Simulation summary

According to ωB97M-V//r2SCAN+rVV10, HF on the (0001) face of hydroxylated hexagonal La2O3 with 10.0 OH/nm² (coverage 0.83 per nm², reacted: split into F (on La) and H (on O), 1 F-H bond opened) (remark: not checked against measurements; one of several forms of this termination; the surface is metastable, as it has a lower form; other products may be lower) has an adsorption energy of the reacted state relative to the gas-phase molecule (negative if exothermic) of -1.64 eV.
According to rev-vdW-DF2, AlMe2(OiPr) adsorbed on bare NiSi(010), in the setting Pnma, whose b is the shortest axis (coverage 0.44 per nm², reacted: split into AlC4H10O (on Ni and Si) and CH3 (on Si), 1 Al-C bond opened) (remark: not checked against measurements; the thin slab distorts; counts from the monomer, though the vapour can be largely dimers; the surface is metastable, as it has a lower form; other products may be lower) has an adsorption energy of the reacted state relative to the gas-phase molecule (negative if exothermic) of -3.19 eV.
According to ωB97M-V//r2SCAN+rVV10, HfF4 adsorbed on dried amorphous SiO2, with strained, exposed Si and 1.4 free OH per nm² (coverage 0.69 per nm², reacted: split into HfF2 (on O) and 2 × F (on Si), 2 Hf-F bonds opened) (remark: the same calculation in r2SCAN+rVV10 missed its lab check; one small patch, and a learned potential made the glass; the surface is metastable, as it has a lower form; other products may be lower) has an adsorption energy of the reacted state relative to the gas-phase molecule (negative if exothermic) of -4.67 eV.
According to RPBE-D3//r2SCAN+rVV10, SiMe3(NHSiMe3) adsorbed on bare Si(100), with buckled dimers (p(2×2)) (coverage 0.85 per nm², reacted: split into SiC3H9 (on Si) and SiC3H10N (on Si), 1 Si-N bond opened) (remark: the same calculation in r2SCAN+rVV10 missed its lab check; other products may be lower) has an adsorption energy of the reacted state relative to the gas-phase molecule (negative if exothermic) of -2.25 eV.
According to r2SCAN+rVV10, WCl5 adsorbed on bare monoclinic ZrO2(-111) (coverage 0.75 per nm², reacted: split into WCl4 (on O and Zr) and Cl (on Zr), 1 W-Cl bond opened) (remark: not checked against measurements; other products may be lower) has an adsorption energy of the reacted state relative to the gas-phase molecule (negative if exothermic) of -3.97 eV.
At the rev-vdW-DF2 level, SiPh(OMe)3 adsorbed on bare RuO2(110) (coverage 0.85 per nm², reacted: split into SiC8H11O2 (on O and Ru) and CH3O (on Ru), 1 Si-O bond opened) (remark: the same calculation in r2SCAN+rVV10 missed its lab check; other products may be lower) shows an adsorption energy of the reacted state relative to the gas-phase molecule (negative if exothermic) of -3.29 eV.
At the RPBE-D3//r2SCAN+rVV10 level, In(NMe2)3 adsorbed on hydroxylated β-Ga2O3(010), with 5.8 terminal OH and 5.8 bridging OH per nm² (coverage 0.73 per nm², reacted: InC6H20N3 (with H2 from the surface, on O)) (remark: not checked against measurements; counts from the monomer, though the vapour can be largely dimers; other products may be lower) shows an adsorption energy of the reacted state relative to the gas-phase molecule (negative if exothermic) of -3.23 eV.
At the vdW-DF2 level, AlMe3 adsorbed on bare Co(0001) (coverage 1.19 per nm², reacted: split into AlCH3 (on Co) and 2 × CH3 (on Co), 2 Al-C bonds opened) (remark: the same calculation in r2SCAN+rVV10 missed its lab check; counts from the monomer, though the vapour can be largely dimers) shows an adsorption energy of the reacted state relative to the gas-phase molecule (negative if exothermic) of -0.43 eV.
According to RPBE-D3//r2SCAN+rVV10, CF adsorbed on the clean, buckled-dimer Ge(100)-p(2×2) surface (coverage 0.78 per nm², reacted: its C on 2 Ge, inserted into a surface bond, and in the surface 1 Ge-Ge bond opened) (remark: the same calculation in r2SCAN+rVV10 missed its lab check; other products may be lower) has an adsorption energy of the reacted state relative to the gas-phase molecule (negative if exothermic) of -2.56 eV.
According to vdW-DF2, OH adsorbed on TiN(111), with a full layer of O in the places of the next N, and H on one O in three (coverage 1.08 per nm², reacted: split into O (on Ti) and OH2 (with OH from the surface, unbound), 1 O-H bond opened) (remark: not checked against measurements; an idealized termination; other products may be lower) has an adsorption energy of the reacted state relative to the gas-phase molecule (negative if exothermic) of -3.62 eV.
According to ωB97M-V//r2SCAN+rVV10, HfCl4 adsorbed on a clean amorphous HfO2 surface (coverage 0.84 per nm², reacted: split into HfCl3 (on Hf and O) and Cl (on Hf), 1 Hf-Cl bond opened) (remark: not checked against measurements; one small patch, and a learned potential made the glass; other products may be lower) has an adsorption energy of the reacted state relative to the gas-phase molecule (negative if exothermic) of -4.16 eV.
According to ωB97M-V//r2SCAN+rVV10, F2 on OH-terminated 4H-SiC(0001), all top-layer Si dangling bonds capped by OH (coverage 1.02 per nm², reacted: split into F (on Si) and HF (with H from the surface, unbound), 1 F-F bond opened) (remark: not checked against measurements; an idealized termination; other products may be lower) has an adsorption energy of the reacted state relative to the gas-phase molecule (negative if exothermic) of -4.09 eV.
At the rev-vdW-DF2 level, H2S on an otherwise clean Ru(10-10) surface (coverage 1.09 per nm², reacted: split into S (on Ru) and 2 × H (on Ru), 2 S-H bonds opened) (remark: the same calculation in r2SCAN+rVV10 missed its lab check; other products may be lower) shows an adsorption energy of the reacted state relative to the gas-phase molecule (negative if exothermic) of -3.95 eV.
At the HSE06-D3//r2SCAN+rVV10 level, hexafluoroacetylacetone (enol) adsorbed on bare amorphous InGaZnO4 (coverage 0.86 per nm², reacted: split into C5HO2F6 (on In and Zn) and H (on O), 1 O-H bond opened) (remark: not checked against measurements; one small patch, and a learned potential made the glass; other products may be lower) shows an adsorption energy of the reacted state relative to the gas-phase molecule (negative if exothermic) of -2.34 eV.
According to rev-vdW-DF2//r2SCAN+rVV10, SiCl4 on hydroxylated α-Al2O3(0001) (5.1 terminal OH, 5.1 bridging OH per nm²) (coverage 0.73 per nm², reacted: split into SiOHCl3 (with OH from the surface, unbound) and Cl (on Al), 1 Si-Cl bond opened) (remark: not checked against measurements; other products may be lower) has an adsorption energy of the reacted state relative to the gas-phase molecule (negative if exothermic) of -1.21 eV.
At the RPBE-D3//r2SCAN+rVV10 level, CO/hydroxylated bixbyite In2O3(111), bridging OH density 3.4 nm⁻² (coverage 0.56 per nm², reacted: CHO2 (with OH from the surface, on In)) (remark: not checked against measurements; other products may be lower) shows an adsorption energy of the reacted state relative to the gas-phase molecule (negative if exothermic) of -0.23 eV.
According to RPBE, HBr on an otherwise clean Mo(110) surface (coverage 0.89 per nm², reacted: split into Br (on Mo) and H (on Mo), 1 Br-H bond opened) (remark: the same calculation in r2SCAN+rVV10 missed its lab check; other products may be lower) has an adsorption energy of the reacted state relative to the gas-phase molecule (negative if exothermic) of -2.49 eV.
According to r2SCAN+rVV10, MeOH adsorbed on bare bixbyite Y2O3(111) (coverage 0.52 per nm², reacted: split into CH3O (on Y) and H (on O), 1 O-H bond opened) (remark: other products may be lower) has an adsorption energy of the reacted state relative to the gas-phase molecule (negative if exothermic) of -2.45 eV.
At the vdW-DF2 level, AsH3 adsorbed on W(110), with half a layer of O in threefold hollows (2×1) (coverage 0.88 per nm², reacted: split into AsH2 (on W) and H (on W), 1 As-H bond opened) (remark: not checked against measurements; other products may be lower) shows an adsorption energy of the reacted state relative to the gas-phase molecule (negative if exothermic) of -0.74 eV.
At the rev-vdW-DF2//r2SCAN+rVV10 level, SiF4 adsorbed on chlorinated rutile TiO2(110), with 2.6 terminal Cl and 2.6 bridging Cl per nm² (coverage 0.87 per nm², reacted: split into SiF3 (on O) and F (on Ti), 1 Si-F bond opened) (remark: not checked against measurements; depends on the slab's thickness; other products may be lower) shows an adsorption energy of the reacted state relative to the gas-phase molecule (negative if exothermic) of -0.54 eV.
According to HSE06-D3//r2SCAN+rVV10, GaMe3 adsorbed on Si0.5Ge0.5(100)-(2×1), with one H on each dimer atom (coverage 0.82 per nm², reacted: split into GaC2H6 (on Ge) and CH3 (on Si), 1 Ga-C bond opened) (remark: not checked against measurements; one random arrangement of the alloy; other products may be lower) has an adsorption energy of the reacted state relative to the gas-phase molecule (negative if exothermic) of -0.95 eV.
According to rev-vdW-DF2, W(CO)6 on Ir(111) bearing a (2×2) quarter layer of O at fcc sites (coverage 0.98 per nm², reacted: split into WC4O4 (on Ir and O) and 2 × CO (on Ir), 2 W-C bonds opened) (remark: not checked against measurements; other products may be lower) has an adsorption energy of the reacted state relative to the gas-phase molecule (negative if exothermic) of -3.79 eV.
According to rev-vdW-DF2//r2SCAN+rVV10, XeF2/fluorinated w-ZnO(10-10) (11.9 F nm⁻²) (coverage 0.75 per nm², reacted: split into XeF (on O) and F (on Zn), 1 Xe-F bond opened) (remark: not checked against measurements; the surface is metastable, as it has a lower form; other products may be lower) has an adsorption energy of the reacted state relative to the gas-phase molecule (negative if exothermic) of -0.89 eV.
According to vdW-DF2, tricarbonyl(1,3-cyclohexadiene)ruthenium adsorbed on bare β-Mo2N(001) (coverage 0.69 per nm², reacted: split into RuC8H8O2 (on Mo and N) and CO (on Mo), 1 Ru-C bond opened) (remark: the same calculation in r2SCAN+rVV10 missed its lab check; the surface is metastable, as it has a lower form; other products may be lower) has an adsorption energy of the reacted state relative to the gas-phase molecule (negative if exothermic) of -1.80 eV.